Calculated properties

amorphous InGaZnO4, Zn atom (bonded to 5 O at 1.93 to 2.38 Å), pristine, quenched model 7
functional: HSE06 on r²SCAN geometries
remark: such values missed their lab check; a learned potential made the glass
⁶⁷Zn quadrupolar coupling constant C_Q: 22.3 MHz

α-quartz silica, N_i, charge 0, spin 1/2, about C1 symmetry, nucleus: N with 1 O at 1.31 Å and 2 Si at 1.74 Å, part of the defect, 1.31 Å from the atom with the most spin
functional: HSE06
net p-electron spin within the atom's projector augmented-wave sphere: 0.226 electrons